Q: What does PBEsol+SOC give for CuVO3 in Cmcm, no. 63?
A: The mean density of states in a window of roughly ±0.2 eV centred on EF is 0.287 states/eV per atom.